r²SCAN on r²SCAN+rVV10 geometries run on bare MgO(100) surface, surface Mg atom (bonded to 5 O; 2.2 Å below the adsorbate-free surface's top heavy atom) beside the adsorbed product of the step SiMe3(NMe2) → SiMe3* + NMe2*, 0.71 nm⁻² coverage (remark: the product may have lower forms) finished: Bader atomic charge q(Mg) in the electronic ground state = 1.66 e, net Bader charge of the core-ionized magnesium atom, core-hole charge included = 2.26 e